First-principles data

r2SCAN+rVV10//rev-vdW-DF2 run on reaction HCl* + O* → OH* + Cl* on Mo/N-terminated β-Mo2N(001) (remark: the same calculation in rev-vdW-DF2 missed its lab check; no saddle, as the path falls straight to the products; the top lies below the separated reactants or products) finished: energy barrier of the proposed pathway from the isolated adsorbed reactants = -0.56 eV
r2SCAN+rVV10//rev-vdW-DF2 run on surface reaction between RuOF4* and Si(CH3)3* giving RuOF3* and SiF(CH3)3* on ruthenium (0001) (remark: the same calculation in rev-vdW-DF2 missed its lab check; no saddle, as the path falls straight to the products; further bonds break past the saddle) finished: energy barrier of the proposed pathway from the isolated adsorbed reactants = 0.27 eV
r2SCAN+rVV10//rev-vdW-DF2 run on surface reaction between MoO2Cl2* and BH2* giving MoO2Cl* and BH2Cl* on molybdenum (110) (remark: the same calculation in rev-vdW-DF2 missed its lab check; no saddle was found on the path) finished: energy barrier of the proposed pathway from the isolated adsorbed reactants = 1.20 eV
rev-vdW-DF2 run on the reaction RhCl(CO)2* + H* → Rh(CO)2* + HCl* on Rh(111) (remark: this method missed its lab check; no saddle, and the path may rise further) finished: energy barrier of the proposed pathway from the isolated adsorbed reactants = 1.71 eV